According to r²SCAN, TaNaF<sub>6</sub> in Fm-3m ((111) in-plane biaxial strain of +2%) has a calculated minimum direct band gap of 6.995 eV.

At the SOGGA11 level, VTe<sub>2</sub> in P6<sub>3</sub>mc shows a N(E) within ~0.2 eV of E<sub>F</sub> of 0.897 states/eV per atom, a spin polarization near the Fermi level of 0.14 % and a highest spin magnetic moment among all atomic sites of 0.230 μB.

At the mBEEF level, Ga<sub>2</sub>InBP<sub>4</sub> in R3m (remark: doubtful: it includes the strain energy of another functional's geometry) shows an enthalpy of formation of -0.2 eV/atom.

At the r²SCAN+D3(BJ) level, 6R-TaS<sub>2</sub> ((0001) in-plane biaxial strain of -3%) shows a lattice parameter a of 3.241 Å, a c of 36.08 Å, a theoretical density of 7.438 g/cm³, an average nearest-neighbor distance of 2.443 Å, a shortest center-to-vertex distance in the S coordination polyhedron of 2.441 Å and a largest S–ligand distance in the first coordination shell of 2.447 Å. Measurements on unstrained TaS2 (6R, R3m) find a = 3.335, c = 35.85 Å. Measurements on unstrained TaS2 (hexagonal, P63/mmc) find a density of 6.86 g/cm³.

According to GFN1-xTB (tight binding), HgBe<sub>3</sub>Te<sub>4</sub> in P-43m has a polycrystalline shear modulus in the Voigt-Reuss-Hill approximation of 43.90 GPa, a VRH-averaged elastic modulus E of 110.6 GPa, a C11 of 117.6 GPa, a C12 of 56.18 GPa, a C44 of 55.77 GPa and a ν (Hill average) of 0.260.

At the PBEsol level, Co<sub>3</sub>WTi in Cc shows a N(E) within ~0.2 eV of E<sub>F</sub> of 0.931 states/eV per atom.

At the SevenNet-0 (machine-learned potential) level, SnHf<sub>2</sub>Mg<sub>2</sub>O<sub>8</sub> in C2/m shows a V/N of 13 A^3/atom.

According to PBEsol+DMFT, BaCu3O4 in Cmmm (-1.5% uniaxial strain along [100]) has a maximum dynamically screened moment of a d shell in the paramagnetic state of 0.445 μB, a max. d-shell μ<sub>inst</sub> of 0.904 μB and a mass enhancement factor of 3.026.